DFT results

When C(Si)^{×} (site 1 of 2) in NbSi2C3 [P3m1, #156] (relative to the pure elements, supercell of 24 atoms) is calculated with PET-OMAD-S (machine-learned potential), the E_f is 3.82 eV.
When Mo(i)^{×} in NbMoTe4 [P-6m2, #187] (relative to the pure elements, supercell of 24 atoms) is calculated with optB88-vdW (remark: doubtful: it includes the strain energy of another functional's geometry), the E_f is 1.81 eV.
We ran PBEsol+D3 on S(i)^{×} in zinc sulfide [Cm, #8] (zinc-rich, 30 atoms/cell) and found that its E_f is 3.81 eV.
When a neutral C interstitial in NiPS3 [C2/m] (30-atom cell, from the pure elements) is calculated with LDA (remark: doubtful: it includes the strain energy of another functional's geometry), the E_f is 2.22 eV.
When Va(As)^{×} (site 1 of 2) in CsAsSe2 [P21/c, #14] (relative to the pure elements, supercell of 32 atoms) is calculated with PBEsol, the E_f is 1.16 eV.
We ran PBE on Va(Ti)^{×} (site 3 of 3) in NbTi3Si4 [Pmmm, #47] (relative to the pure elements, supercell of 32 atoms) and found that its E_f is 1.92 eV.
We ran PBEsol+D3(BJ) on O(i)^{×} in Ge5SiN8 [I-4, #82] (relative to the pure elements, supercell of 28 atoms) (remark: doubtful: it includes the strain energy of another functional's geometry) and found that its E_f is 0.76 eV.
When a neutral O vacancy in HfSnO4 [F-43m] (24-atom cell, from the pure elements) is calculated with PBE, the E_f is 3.59 eV.
We ran PBEsol on Ge(Si)^{×} in GeSiO4 [I-4, #82] (relative to the pure elements, supercell of 30 atoms) (remark: doubtful: it includes the strain energy of another functional's geometry) and found that its E_f is 3.54 eV.
We ran PBEsol on Va(Ti)^{×} in TiSiN2O [Cc, #9] (relative to the pure elements, supercell of 40 atoms) and found that its E_f is 13.13 eV.
We ran PET-OMat-S (machine-learned potential) on Va(Li)^{×} in Li6VCl8 [Fm-3m, #225] (relative to the pure elements, supercell of 30 atoms) and found that its E_f is 1.95 eV.
When Va(Ti)^{×} in Hf2TiN3 [P-3m1, #164] (relative to the pure elements, supercell of 48 atoms) is calculated with PET-MAD-S 1.6 (machine-learned potential), the E_f is 3.03 eV.
When Al(Ga)^{×} in Nb6AlGa [Pm-3, #200] (relative to the pure elements, supercell of 32 atoms) is calculated with r²SCAN, the E_f is 0.06 eV.
We ran r²SCAN on Va(Ag)^{×} in β′-ZnAg (silver-rich, 32 atoms/cell) (remark: doubtful: it includes the strain energy of another functional's geometry) and found that its E_f is 0.75 eV.
We ran r²SCAN on a neutral Pt vacancy (next to 1 Ir, 2 Ni, 1 Pt and 6 Si) in IrPt2Ni5Si8 [Pm] (32-atom cell, from the pure elements) and found that its E_f is 2.34 eV.
When Cu(i)^{×} in WMoS2Te2 [P-6m2, #187] (relative to the pure elements, supercell of 24 atoms) is calculated with PET-MAD-S 1.6 (machine-learned potential) (remark: doubtful: it includes the strain energy of another functional's geometry), the E_f is 1.59 eV.